Calculated properties

[r2SCAN] tetragonal Ru4Ni3PtAl8 (space group I4/mmm): mass density = 8.053 g/cm^3, mean nearest-neighbour distance = 2.523 Å, lattice parameter a = 8.221 Å, lattice constant c = 6.050 Å, average bond length from Pt to its 8 closest atoms = 2.596 Å, average bond length from Ni to its 8 closest atoms = 2.537 Å
[HSE06] Rh3Pt7, thin (100)-oriented layer, approximately 14 Å thick, {110} in cubic notation, with palladium replacing the outermost platinum: DOS within ~0.2 eV of EF = 1.103 states/eV per atom
[r2SCAN+rVV10] Pd5Al3 (space group Pbam): DOS within ~0.4 eV of EF = 0.318 states/eV per atom
[HSE06] monoclinic La2CrO6 (space group C2/c), (001) surface, 8.0 Å slab: specific surface energy = 0.59 J/m^2
[r2SCAN+SOC] orthorhombic Nb6WIr (space group Amm2), neutral vacant niobium site (VNb) (site 2 of 4), periodic cell with 32 atoms: DOS within ~0.4 eV of EF = 0.695 states/eV per atom
[PBEsol] tetragonal BeCd4Te5 (space group I-4), arsenic substituting for tellurium (AsTe) (next to 4 Cd), 1 in every 20 substituted: computed max. energy gap near EF = 1.047 eV, computed energy gap between occupied and unoccupied states = 0.000 eV
[r2SCAN+rVV10] ZrSnSe4, sheet: VBM depth below vacuum = 6.36 eV
[r2SCAN] ScTaCo2Bi2 (space group Pmn21), (110) surface, 7.7 Å film: specific surface energy = 1.76 J/m^2